Simulation summary

## clean Cu(100), tetrakis(dimethylamido)hafnium adsorbed on a full inhibitor layer of butanethiol (bound by BuSH → C4H9S* + ½ H2; 5.9 per nm²), lateral cell area: 1.01 nm²
rev-vdW-DF2//r²SCAN+rVV10 results
remark: not checked against measurements
adsorption energy for molecular (undissociated) adsorption, negative if favorable: -0.61 eV

## distorted cubic TaN(100), bare, MoCl5 adsorbed on a full inhibitor layer of 3-hexyne (bound by hexyne → C6H9* + ½ H2; 3.2 per nm²), less one molecule per cell,, lateral cell area: 1.54 nm²
rev-vdW-DF2//r²SCAN+rVV10 results
remark: not checked against measurements; its electronic state is in doubt; the ideal slab's distortion is peculiar to this cell
adsorption energy for molecular (undissociated) adsorption, negative if favorable: -5.80 eV

## dried amorphous SiO2, with strained, exposed Si and 1.4 free OH per nm², tricarbonyl(trimethylenemethane)ruthenium adsorbed on a full inhibitor layer of butanethiol (bound by BuSH → C4H9S* + H*; 0.7 per nm²), 1.45 nm² cell
optB88-vdW//r²SCAN+rVV10 results
remark: not checked against measurements; one patch of a glass that a learned potential made; the slab has a lower form
adsorption energy for molecular (undissociated) adsorption, negative if favorable: -0.86 eV

## HfO2 (amorphous, bare surface), reaction O-[C3H9Si]* + Hf(NMe2)4 → O-Hf(NMe2)3* + [C3H9Si]NMe2 (Hf(NMe2)4 = tetrakis(dimethylamido)hafnium) at a full inhibitor layer of (dimethylamino)trimethylsilane (bound by SiMe3(NMe2) → SiC3H9* + C2H6N*; 0.8 per nm²), 1.19 nm² periodic slab, gas held at 10 Pa
transition-state theory on rev-vdW-DF2//r²SCAN+rVV10 results
remark: not checked against measurements; one patch of a glass that a learned potential made; with estimated vibrations
Arrhenius activation energy E_a with the adsorbed state as initial state, T = 250 °C: 1.22 eV
log10 of the rate constant from the adsorbed state in s⁻¹ at 250 °C: 1.3
log10 k_r (reverse reaction, k_r in s⁻¹) at 250 °C: -0.8
log10 of the reactive sticking probability at 250 °C: -11.4